Simulation summary

Calculations on Ba3Ag2Si2 (No. 12) with DFT (r2SCAN) yield a product of resistivity and electron mean free path along the least favourable axis of 97.0 ×10⁻¹⁶ Ω m².

Calculations on ScRhPtGa (No. 119) with DFT (r2SCAN) yield a product of resistivity and electron mean free path along the least favourable axis of 54.8 ×10⁻¹⁶ Ω m².